Within DFT (r2SCAN), a (112)-oriented C1 Ru2 Si1 Th1 surface [Cmcm] is found to have a surface energy of 1.7 J/m2.

Within DFT (r2SCAN), a (110)-oriented niobium stannide surface [P4_2/n] is found to have a surface energy of 1.2 J/m2.